DFT results

CH$_3$CHCHCH$_2$ adsorbate on Ir(100) | RPBE//rev-vdW-DF2 (remark: the same calculation in rev-vdW-DF2 missed its lab check) | ΔE$_{form}$ (ref. CH$_4$(g) and H$_2$(g)): 3.28 eV